First-principles data

SnWS<sub>2</sub>Se<sub>2</sub>, 2D form by HSE06 hybrid DFT → computed electronic band gap 0.00 eV
orthorhombic Ti<sub>2</sub>SiGeO<sub>8</sub> (space group Imm2), -2% biaxial strain in the (001) plane by mBJ → computed electronic band gap 2.95 eV
hexagonal SrCaO<sub>2</sub> (space group P-6m2) by WC → computed electronic band gap 3.07 eV
orthorhombic Fe<sub>3</sub>Pt<sub>2</sub>Ni<sub>3</sub> (space group Pmmm), -1% biaxial strain in the (010) plane by DFT (PBEsol) → computed electronic band gap 0.00 eV
Ga3As2Sb (space group P3m1), on the lattice of In3As2Sb by PBEsol+D3(BJ) → computed electronic band gap 0.00 eV
orthorhombic SnGeSi<sub>2</sub>O<sub>8</sub> (space group Pmmm), +1.5% uniaxial strain along [010] by HSE06+D3(BJ) → computed electronic band gap 4.16 eV
MgCdSSe (space group Pmm2), -1% biaxial strain in the (001) plane by DFT (PBE) → computed electronic band gap 1.69 eV
hexagonal TaWSe<sub>2</sub>Te<sub>2</sub> (space group P-6m2) by r²SCAN+rVV10 → computed electronic band gap 0.00 eV